First-principles data

## Li3H3I2ClBr3 [Cm], +1% biaxial strain in the (001) plane, other dimensions held
PBEsol results
remark: without LO-TO splitting
highest-frequency Γ mode without LO–TO splitting: 2392 cm^-1

## Zr5C [R-3m]
r2SCAN results
remark: without LO-TO splitting
highest-frequency Γ mode without LO–TO splitting: 574 cm^-1

## CaSnS2 [P4/mmm]
PET-OMat-S (machine-learned potential) results
remark: without LO-TO splitting
highest-frequency Γ mode without LO–TO splitting: 197 cm^-1

## WMo8 [I4/mmm], +3.6% biaxial strain in the (100) plane
r2SCAN results
remark: without LO-TO splitting
highest-frequency Γ mode without LO–TO splitting: 257 cm^-1

## AuNCO [Cmcm]
r2SCAN+D3(BJ) results
remark: without LO-TO splitting
highest-frequency Γ mode without LO–TO splitting: 2237 cm^-1

## TiRuPdPt [Pmmm]
MACE-MPA-0 (machine-learned potential) results
remark: without LO-TO splitting
highest-frequency Γ mode without LO–TO splitting: 207 cm^-1

## Ba2Au4ZnGaIn2 [C222]
MACE-MPA-0 (machine-learned potential) results
remark: without LO-TO splitting
highest-frequency Γ mode without LO–TO splitting: 135 cm^-1

## monoclinic Ag2CO3, +2.25% shear, axes [001] and [010]
HSE06 results
remark: without LO-TO splitting
highest-frequency Γ mode without LO–TO splitting: 1561 cm^-1

## ScInSe2 [P63/mmc]
HSE06 results
remark: without LO-TO splitting
highest-frequency Γ mode without LO–TO splitting: 302 cm^-1

## TaRh2Al [P4/mmm], on the lattice of WRh2Al
PET-MAD-S 1.6 (machine-learned potential) results
remark: without LO-TO splitting
highest-frequency Γ mode without LO–TO splitting: 360 cm^-1

## CsAcTeSe [R3m], +0.5% uniaxial strain parallel to [11-20]
PBEsol results
remark: without LO-TO splitting
highest-frequency Γ mode without LO–TO splitting: 130 cm^-1

## Ca3N2 [P-3m1], -1.2% (10-10) biaxial strain
PBEsol results
remark: without LO-TO splitting
highest-frequency Γ mode without LO–TO splitting: 414 cm^-1